First-principles data

| Formula | Space group | Method | net magnetic moment μ [Bohr magnetons per atom] |
|---|---|---|---|
| La4Ga3Sn | Pmm2 | r2SCAN | 0.00 |
| NaLiWCl6 | P-31c | r²SCAN+U | 0.00 |
| Fe3PtSb8 | P2/m | r2SCAN | 0.00 |
| Ti6PtZn | Pm-3 | r2SCAN | 0.00 |
| ZnNpF6·3H2O | C2/c | r2SCAN | 0.00 |
| Y5C | R-3m | r2SCAN | 0.00 |
| Li8Fe4O11 | P1 | r²SCAN+U | 0.00 |
| Ti3NbIn2N2 | P3m1 | r2SCAN | 0.02 |
| Co2Ni8Ir | C2/m | r2SCAN | 0.95 |
| RbMn4S8 | R-3m | r2SCAN | 0.40 |
| KBaRu2O8 | C2/m | r2SCAN | 0.25 |
| C14H34CuN4O18S2 | P-1 | r²SCAN+rVV10 | 0.01 |
| PuBrF2 | Cmcm | r²SCAN+U | 1.25 |
| Co4InO8 | Cm | r²SCAN+U | 0.08 |
| TlAgPuTe3 | Cmcm | r²SCAN+rVV10 | 0.00 |
| Hf4CoCu | P4/mmm | r2SCAN | 0.20 |